Relaxed structures from a DFT study of these cases:
- bulk polar (Pca21) ZrO2; stress-free
- bulk bcc Mo; stress-free
- a shorted capacitor of polar (Pca21) ZrO2 (001) between Mo(110) electrodes; 8 cation planes thick, bcc Mo strained to fit the film, abrupt single-domain model

They can include metastable forms, forms that only their symmetry keeps from distorting, and reference structures, such as a clean host or a free molecule. Many lattices were held, and may come from another functional. Learned potentials proposed many of the starting structures, and made any amorphous part.

A periodic stack of film and electrode (55 Mo, 96 O and 48 Zr atoms), relaxed in r2SCAN+rVV10 with its third lattice vector free:
199
Lattice="5.2694 0 0 0 15.1772 0 0.7479 -1.9189 31.6668" pbc="T T T"
Zr 2.638 2.545 0.002
Zr 5.176 5.029 0.052
O 0.858 1.593 0.576
O 3.454 6.02 0.658
O 3.452 11.083 0.663
O 0.827 11.681 0.728
O 3.536 0.985 0.805
O 0.883 6.621 0.812
O 1.499 3.968 1.1
O 4.07 8.617 1.147
O 4.121 3.619 1.209
O 1.444 9.103 1.16
O 4.07 13.679 1.18
O 1.44 14.171 1.185
Zr 0.215 2.556 2.444
Zr 2.855 -0.116 2.513
Zr 2.816 4.998 2.471
Zr 0.204 7.693 2.498
Zr 2.836 10.068 2.456
Zr 0.21 12.725 2.477
O 4.626 0.915 3.24
O 1.982 1.599 3.181
O 4.592 5.984 3.182
O 1.966 6.667 3.242
O 4.617 11.033 3.188
O 1.989 11.745 3.207
O 3.872 3.616 3.724
O 1.234 3.964 3.688
O 3.888 8.678 3.721
O 1.265 9.056 3.727
O 1.273 14.101 3.747
O 3.915 13.713 3.751
Zr 5.165 -0.09 5.048
Zr 2.522 2.615 5.01
Zr 5.144 4.973 5.004
Zr 2.518 7.678 5.029
Zr 5.148 10.036 5.02
Zr 2.518 12.73 5.039
O 3.381 0.914 5.73
O 0.76 1.616 5.745
O 3.384 5.965 5.724
O 0.736 6.681 5.713
O 3.377 11.021 5.718
O 0.738 11.747 5.717
O 4.098 3.595 6.279
O 1.463 3.992 6.271
O 4.093 8.656 6.275
O 1.454 9.052 6.274
O 4.093 13.721 6.293
O 1.461 14.109 6.292
Zr 2.845 -0.074 7.568
Zr 0.222 2.63 7.568
Zr 2.857 4.973 7.564
Zr 0.211 7.664 7.558
Zr 2.846 10.024 7.559
Zr 0.212 12.729 7.565
O 4.634 5.946 8.248
O 2.002 6.691 8.228
O 4.629 11.013 8.234
O 2.001 11.754 8.232
O 4.626 0.917 8.261
O 1.98 1.62 8.304
O 3.917 3.59 8.84
O 1.284 3.994 8.847
O 3.912 8.649 8.815
O 1.279 9.049 8.81
O 3.911 13.729 8.825
O 1.277 14.111 8.821
Zr 5.171 -0.07 10.087
Zr 2.521 2.644 10.134
Zr 5.146 4.975 10.124
Zr 2.515 7.665 10.096
Zr 5.152 10.021 10.085
Zr 2.523 12.731 10.085
O 0.711 6.718 10.726
O 3.361 11.007 10.739
O 0.718 11.772 10.732
O 3.402 0.926 10.816
O 3.348 5.926 10.755
O 0.758 1.618 10.861
O 4.078 8.647 11.348
O 1.439 9.065 11.342
O 4.087 3.585 11.402
O 1.451 4.005 11.421
O 4.104 13.742 11.356
O 1.466 14.118 11.357
Zr 2.851 -0.074 12.61
Zr 5.488 7.673 12.627
Zr 2.849 10.021 12.606
Zr 5.488 12.722 12.598
Zr 5.506 2.643 12.684
Zr 2.878 5.005 12.68
O 4.712 5.882 13.203
O 2.058 6.784 13.165
O 4.649 10.993 13.215
O 2.023 11.794 13.209
O 2.025 1.644 13.352
O 4.588 0.947 13.476
O 3.929 8.642 13.88
O 1.297 9.1 13.883
O 3.911 13.72 13.891
O 1.293 14.131 13.903
O 3.981 3.578 13.956
O 1.33 4.004 14.004
Zr 2.47 7.736 15.132
Zr 5.11 10.059 15.129
Zr 2.469 12.669 15.129
Zr 5.145 -0.195 15.154
Zr 2.541 2.658 15.199
Zr 5.109 5.022 15.223
O 3.223 5.873 15.501
O 0.641 6.83 15.528
O 3.265 10.931 15.659
O 0.636 11.827 15.679
O 1.014 1.42 15.822
O 3.801 1.131 16.367
O 4.003 8.632 16.432
O 3.957 13.706 16.424
O 3.953 3.638 16.508
O 1.296 9.163 16.459
O 1.388 14.054 16.523
O 1.329 3.864 16.559
Zr 5.293 2.351 17.451
Zr 2.732 5.113 17.557
Zr 5.46 7.708 17.574
Zr 2.806 -0.191 17.725
O 4.823 5.738 17.663
Zr 2.859 9.907 17.706
Zr 5.397 12.782 17.718
O 2.178 7.06 17.792
O 4.282 11.202 18.122
O 1.727 1.425 18.436
O 1.602 11.445 18.468
Mo 5.004 5.421 19.661
Mo 2.399 7.459 19.881
Mo 0.857 0.253 20.09
Mo 3.189 1.759 20.125
Mo 3.873 -1.055 20.195
Mo 4.511 8.508 20.233
Mo 1.715 10.053 20.21
Mo 4.217 11.324 20.232
Mo 1.527 12.786 20.177
Mo 5.59 3.074 20.29
Mo 2.838 4.431 20.268
O 5.447 6.672 21.165
Mo 2.315 -0.324 22.323
Mo 4.704 0.998 22.324
Mo 1.314 5.178 22.338
Mo 3.689 6.513 22.312
Mo 5.67 10.715 22.33
Mo 2.798 12.093 22.335
Mo 5.215 13.453 22.332
Mo 1.821 2.377 22.359
Mo 4.208 3.737 22.364
Mo 1.01 8.037 22.435
Mo 3.268 9.322 22.367
Mo 3.741 -1.026 24.522
Mo 0.866 0.334 24.512
Mo 3.269 1.73 24.511
Mo 5.664 3.103 24.523
Mo 2.762 4.489 24.529
Mo 5.164 5.862 24.528
Mo 2.323 7.246 24.513
Mo 4.719 8.624 24.515
Mo 1.852 10.039 24.542
Mo 4.235 11.406 24.514
Mo 1.363 12.79 24.503
Mo 2.313 -0.317 26.715
Mo 4.7 1 26.734
Mo 1.807 2.384 26.678
Mo 4.203 3.775 26.714
Mo 1.363 5.215 26.735
Mo 3.752 6.571 26.732
Mo 0.856 7.94 26.743
Mo 3.252 9.308 26.664
Mo 5.693 10.705 26.665
Mo 2.804 12.077 26.674
Mo 5.173 13.477 26.701
Mo 2.887 4.44 28.729
Mo 4.201 11.295 28.695
Mo 1.443 12.814 28.696
Mo 5.716 3.101 28.782
Mo 4.676 8.722 28.793
Mo 3.78 -1.124 28.946
Mo 3.219 1.614 28.884
Mo 2.311 7.433 28.903
Mo 1.751 9.991 28.906
Mo 0.701 0.209 28.962
Mo 5.15 5.764 28.951
O 2.128 3.065 30.133
O 4.928 1.78 30.269
O 4.174 7.277 30.265
O 1.507 11.579 30.403
O 4.087 12.461 30.442
O 1.434 6.426 30.47
Zr 3.243 5.769 31.61
Zr 5.883 8.13 31.619
Zr 3.224 10.85 31.614
Zr 5.869 13.141 31.571
